gallium arsenide (100) covered by sodium; r2SCAN with HSE06 band edges (remark: this method failed a lab check: a barrier's change between two contacts on one III–V crystal; this method failed a lab check: a barrier's change between two nitrides or other such compounds on Si or Ge); barrier height Φ$_{Bn}$ 0.475 eV; barrier height Φ$_{Bp}$ 0.751 eV
platinum diselenide monolayer/nickel ditelluride interface; r2SCAN+rVV10 with HSE06 band edges (remark: this method failed a lab check: a barrier's change between two contacts, against spectra); barrier height Φ$_{Bn}$ 0.696 eV; barrier height Φ$_{Bp}$ 1.05 eV
vanadium(110)/baddeleyite-type zirconia(001) interface; r2SCAN+rVV10 with HSE06 band edges; barrier height Φ$_{Bn}$ 0.917 eV
P-6m2 WN(10-10) on I4/mmm SnF4(001); r2SCAN+rVV10 with HSE06 band edges (remark: this method failed a lab check: a barrier's change between two metals on one substrate); barrier height Φ$_{Bn}$ 0.0774 eV; barrier height Φ$_{Bp}$ 5.47 eV